Simulation summary

At the PBEsol level, Y₂PtAl₃ (No. 166) shows a density of states within about 0.2 eV of the Fermi level of 0.618 states/eV per atom, a shear modulus (Hill average) of 61.20 GPa, a Young's modulus (Hill average) of 153.8 GPa, an elastic constant C11 of 185.8 GPa, an elastic constant C12 of 60.68 GPa and an elastic constant C13 of 65.05 GPa.
At the r2SCAN level, CsHF (No. 12) (+1.5% strain along [100], no Poisson relaxation) (remark: without LO-TO splitting) shows a highest zone-center phonon of 4233 cm⁻¹.